Computed values

When a Zn atom (bonded to 4 O; 2.57 Å from the defect) at interstitial H (charge -1; as H on metal; nearest metals Zn at 1.7 Å, In at 1.9 Å, Zn at 2.6 Å, Ga at 2.8 Å and Ga at 3.0 Å) in a-InGaZnO4 model prepared by cooling at 270 K/ps is calculated with r2SCAN (remark: not checked against measurements; a learned potential made the glass; usually not the lowest form at this charge; without the cell's charged background, about 0.2 eV higher per unit of positive charge; with the core hole its sign may differ), the ΔE_B(Zn 1s, initial state) with respect to the pristine-film Zn average is -0.23 eV and the initial-state contribution to the Zn 1s binding energy shift, referenced to the same atom with no defect present is -0.16 eV.